Compound & Case & Functional & Remark & E_t − E_v (+1/0), a-ZrO2 [eV] \\
\hline
O-vacancy defect near the interface of an amorphous ZrO2 film on amorphous Al2O3 & 3.1 Å from interface 2 in a-Al2O3, coordinated by 3 Al & r²SCAN & one site in one model; a metastable level in HSE06; the same calculation in HSE06 missed its lab check & 3.11 \\